1. reaction RuCp2* → Ru(cyclo[CCHCHCHCH])(Cp)* + H* on Ru(10-15) precovered with 8.9 NH per nm², periodic surface cell of 1.69 square nanometres: harmonic transition-state theory on rev-vdW-DF2 (remark: this method missed its lab check on clean surfaces' barriers; may be too fast, as any rise to the separated fragments isn't counted) base-10 logarithm of the forward reaction rate constant in s⁻¹ at 200 °C 7.4, base-10 logarithm of the forward reaction rate constant in s⁻¹ at 300 °C 8.3, base-10 logarithm of the forward reaction rate constant in s⁻¹ at 400 °C 9.0
2. reaction AlH(CH3)2* → AlH(CH3)* + CH3* on Al/Sc-terminated Al3Sc(111) precovered with 2.5 Me-amd per nm², 2.03 nm² cell, Me-amd: N,N'-dimethylacetamidinate: harmonic transition-state theory on RPBE//rev-vdW-DF2 (remark: the barrier may be too high, as the path starts above the reactants' lowest state; the surface itself rearranges; the layer rearranges into a higher form than its reference, and a lower one may exist; the reactant is unbound in this method, so this means little) base-10 logarithm of the forward reaction rate constant in s⁻¹ at 200 °C 13.0, base-10 logarithm of the forward reaction rate constant in s⁻¹ at 300 °C 13.1, base-10 logarithm of the forward reaction rate constant in s⁻¹ at 400 °C 13.1
3. HCOOH(ads) → CHOH(ads) + O(ads) on Ir(111) at a CO precoverage of 7.8 nm⁻², periodic surface cell of 1.03 square nanometres: harmonic transition-state theory on rev-vdW-DF2 (remark: this method missed its lab check on clean surfaces' barriers; the barrier may be too high, as the path starts above the reactants' lowest state; the layer rearranges into a higher form than its reference, and a lower one may exist) base-10 logarithm of the forward reaction rate constant in s⁻¹ at 200 °C -3.2, base-10 logarithm of the forward reaction rate constant in s⁻¹ at 300 °C -0.5, base-10 logarithm of the forward reaction rate constant in s⁻¹ at 400 °C 1.4, log10 of the reactive sticking probability at 300 °C, assuming no blocking by the layer -13.5
4. reaction AlCpCl* → Al(Cp)* + Cl* on Al/Cu-terminated θ-CuAl2(101): harmonic transition-state theory on r²SCAN+rVV10//rev-vdW-DF2 (remark: the same calculation in rev-vdW-DF2 missed its lab check on barriers) base-10 logarithm of the forward reaction rate constant in s⁻¹ at 200 °C 12.7, base-10 logarithm of the forward reaction rate constant in s⁻¹ at 300 °C 12.6, base-10 logarithm of the forward reaction rate constant in s⁻¹ at 400 °C 12.6, log₁₀(k_−1/s⁻¹), reverse step, per site with θ = 1 for each reacting adsorbate, T = 300 °C 11.2